Task: estimate the r2SCAN molecular dynamics result for the recoil ejection of F from the surface of reconstructed F-terminated amorphous Al$_2$O$_3$ (single trajectory, topmost F bonded to 1 surface Al atom and given 8.471 eV of kinetic energy along the outward normal, 1.11 nm² supercell, T = 0 K) (remark: a learned potential made the glass).
Answer: largest force drawing F back toward the surface 4.13 eV/Å, height gained by the fluorine atom at the force maximum 0.54 Å, exit angle relative to the surface normal as the fluorine breaks free 24 °, kinetic energy of F parallel to the surface at the moment of escape 0.21 eV, slab kinetic energy at the moment of F escape 0.28 eV and maximum substrate atom displacement at the moment of F escape 0.45 Å